Q: What does DFT (PBE) give for B1 NaF (+1% uniaxial strain along [110])?
A: The E_strain is 0.136 meV per atom and the uniaxial stress σ (positive in tension) is 0.684 GPa.

Q: What does DFT (r2SCAN) give for 3C-SiC (F-43m) (-1% uniaxial strain along [001])?
A: The E_strain is 1.134 meV per atom and the uniaxial stress σ (positive in tension) is -3.436 GPa.

Q: What does MACE-MPA-0 (machine-learned potential) give for TiCrO4 (Pmn21) (+2.25% shear strain between [010] and [001])?
A: The E_strain is 1.005 meV per atom and the σ_shear is 1.225 GPa.

Task: estimate the DFT-LDA result for Ta3WS8 (Imm2) (+2.4% biaxial strain in the (010) plane).
Answer: E_strain 17.66 meV per atom and mean in-plane stress (negative in compression) 6.448 GPa

Q: What does PET-OMAD-S (machine-learned potential) give for Ge3Si3N8 (R3) (-1.2% biaxial strain in the (0001) plane)?
A: The E_strain is 4.607 meV per atom and the mean in-plane stress (negative in compression) is -5.939 GPa.

Task: estimate the DFT (PBE) result for a 2D slab of WS2 (+1.2% biaxial strain in its plane).
Answer: E_strain 4.556 meV per atom and mean in-plane stress (σxx + σyy)/2 (negative in compression) 2.023 N/m

Q: What does RPBE+D3 give for InBi (Pmmn) (-3% biaxial strain in the (001) plane, other dimensions held) (remark: doubtful: it includes the strain energy of another functional's geometry)?
A: The E_strain is 60.12 meV per atom.

Task: estimate the DFT-LDA result for GaAlNP (P3m1) (-1.2% uniaxial strain along [11-20]).
Answer: E_strain 0.974 meV per atom and uniaxial stress σ (positive in tension) -1.481 GPa

Q: What does EAM (force field) give for Fe4Co (R-3m) (-2.4% biaxial strain in the (0001) plane)?
A: The E_strain is 12.64 meV per atom and the mean in-plane stress (negative in compression) is -7.917 GPa.

Q: What does CHGNet 0.3.0 (machine-learned potential) give for PtPdGeSi (P2_1/m) (-1% biaxial strain in the (100) plane)?
A: The E_strain is 0.920 meV per atom and the mean in-plane stress (negative in compression) is -0.814 GPa.

Q: What does PET-MAD-S 1.6 (machine-learned potential) give for alumotantite (AlTaO4) (-0.5% biaxial strain in the (001) plane)?
A: The E_strain is 0.694 meV per atom and the mean in-plane stress (negative in compression) is -2.224 GPa.

Q: What does DFT (PBEsol) give for Ga2AlP3 (P3m1) (-1.2% biaxial strain in the (0001) plane)?
A: The E_strain is 3.600 meV per atom and the mean in-plane stress (negative in compression) is -2.421 GPa.

Q: What does DFT (PBEsol) give for GaAs (+6.75% shear strain between [110] and [001])?
A: The E_strain is 17.33 meV per atom and the σ_shear is 3.560 GPa.

Q: What does DFT (PBE) give for ZnSe (+2% uniaxial strain along [111])?
A: The E_strain is 3.163 meV per atom and the uniaxial stress σ (positive in tension) is 1.677 GPa.

Q: What does DFT (PBE) give for Ga2AlPAs2 (P3m1) (+1.2% uniaxial strain along [0001])?
A: The E_strain is 1.310 meV per atom and the uniaxial stress σ (positive in tension) is 1.540 GPa.

Q: What does DFT-LDA give for InAlSb2 (P-4m2) (-2.25% biaxial strain in the (001) plane)?
A: The E_strain is 7.465 meV per atom and the mean in-plane stress (negative in compression) is -1.743 GPa.

Task: estimate the DFT (PBE) result for HfZr3O8 (P-4m2) (+2.25% shear strain between [001] and [110]).
Answer: E_strain 0.043 meV per atom and σ_shear 0.172 GPa

Q: What does DFT (r2SCAN) give for ScTaO4 (Cmc2_1) (+2.4% uniaxial strain along [100], other dimensions held)?
A: The E_strain is 6.032 meV per atom and the uniaxial stress σ (positive in tension) is 6.683 GPa.

Task: estimate the Stillinger-Weber (force field) result for Zn4S3Se (P3m1) (+1% uniaxial strain along [11-20]).
Answer: E_strain 0.495 meV per atom and uniaxial stress σ (positive in tension) 0.797 GPa

Task: estimate the PW91 result for CuPt-ordered In2PAs (R3m) (+3% biaxial strain in the (0001) plane, other dimensions held).
Answer: E_strain 19.36 meV per atom and mean in-plane stress (negative in compression) 3.387 GPa

Q: What does DFT (PBEsol) give for Mg3ZnO4 (Pmm2) (+1.5% biaxial strain in the (010) plane)?
A: The E_strain is 3.527 meV per atom and the mean in-plane stress (negative in compression) is 3.468 GPa.

Q: What does WC give for LuSc2N3 (Immm) (+0.8% uniaxial strain along [001])?
A: The E_strain is 0.913 meV per atom and the uniaxial stress σ (positive in tension) is 3.044 GPa.

Task: estimate the CHGNet 0.3.0 (machine-learned potential) result for Ru11Mo (Pmm2) (+3% uniaxial strain along [100], other dimensions held).
Answer: E_strain 13.78 meV per atom and uniaxial stress σ (positive in tension) 9.713 GPa

Q: What does DFT (PBEsol) give for LaLuO3 (P3m1) (+3% biaxial strain in the (0001) plane)?
A: The E_strain is 18.79 meV per atom and the mean in-plane stress (negative in compression) is 6.879 GPa.